Computed values

Crystal	Space group	System	Functional	Remark	Result
titanium iridium bromide TiIrBr₆	C2/c, No. 15	-	PBEsol	doubtful: it includes the strain energy of another functional's geometry	ΔEf -0.96 eV per atom
defect chalcopyrite CdAl₂S₄	-	biaxially strained by +2.4% in the (110) plane	PBEsol	doubtful	direction-averaged hole mass mh (harmonic mean) 1.439 mₑ
SnSi3	P3m1	-	LDA	-	volume 22.6 Å3/atom
famatinite (Cu₃SbS₄)	-	-	LDA	-	electronic density of states near the Fermi level (within about 0.2 eV) 0.265 states/eV per atom